r2SCAN gives monoclinic Rb$_2$InLuS$_4$ (P2/m) a volume of 25.9 Å³/atom.

MACE-MPA-0 (machine-learned potential) predicts that SrLaIr4Ge4 (Cmmm) has a shear modulus (Hill average) of 58.41 GPa, a Young's modulus (Hill average) of 146.9 GPa, a Poisson's ratio (Hill average) of 0.257, a longitudinal speed of sound in a polycrystal of 4.013 km/s, a transverse speed of sound in a polycrystal of 2.294 km/s and an elastic Debye temperature of 283.2 K.

WC predicts that hexagonal FrLuS$_2$ (P6$_3$/mmc) (lattice fixed to that of FrLuSe$_2$) has a theoretical band gap of 1.83 eV.

r2SCAN gives orthorhombic Tl$_2$PdCl$_3$Br (Amm2) (+1.6% strain along [001], no Poisson relaxation) a mean distance to the nearest neighbour of 2.621 Å, a shortest distance from Cl to its first shell of neighbours of 2.319 Å and a longest distance from Cl to its first shell of neighbours of 2.333 Å.

LDA predicts that chalcopyrite ZnGeAs$_2$ (I$\bar{4}$2d) (-3% [100] uniaxial strain) has a theoretical smallest direct gap of 0.237 eV. In experiments on unstrained ZnGeAs2 (chalcopyrite, I-42d), the band gap is 1.15 eV (300 K).

PBEsol predicts that Ag10InSn (C2/m) (+3% biaxial strain in the (001) plane, other dimensions held) has a theoretical band gap of 0.00 eV.

mBEEF gives tetragonal LiGaSe$_2$ (I$\bar{4}$2d) a hole mass (harmonic mean over directions) of 0.539 m_e.

WC predicts that cubic spinel Ge$_3$N$_4$ (+3% [111] uniaxial strain) has a theoretical smallest direct gap of 1.742 eV.

PBEsol gives Heusler GdPd$_2$In (+2% biaxial strain in (001), no Poisson relaxation) a theoretical band gap of 0.00 eV.

r2SCAN+D3(BJ) predicts that tetragonal SiBr$_4$ (I$\bar{4}$2m) has a lowest optical phonon at the zone centre (negative if imaginary) of 38.98 cm⁻¹.

HSE06 predicts that NiCo2Ga3 (P4/mmm) has a bulk modulus of 191 GPa.

HSE06 gives monoclinic MgCd$_2$BeS$_4$ (Pm) a theoretical smallest direct gap of 3.034 eV.